Computed values

With PBEsol+SOC, we obtain for a neutral Mo vacancy in VWMoMn (F-43m) (32-atom cell) (remark: doubtful) a M_tot per cell of 0.188 μB, a maximum atom-resolved spin moment of 0.112 μB and a max. abs. orbital moment on a single atom of 0.002 μB.

Calculations on the (110) surface plane of ordered Ag2Te0.5Se2.5 (I4/m) (thickness t = 18.5 Å) with PET-OMat-S (machine-learned potential) yield a γ_surf of 0.3 J m-2.

With PBEsol, we obtain for SnGe2SiO8 (P2/m) a volume of 10 Å3/atom.

Calculations on a neutral phosphorus monovacancy (site 2 of 4) in MnCoP6 (C2/m) (32-atom host supercell, chemical potentials taken from the elemental phases) with r²SCAN+rVV10 yield an E_form of 2.7 eV.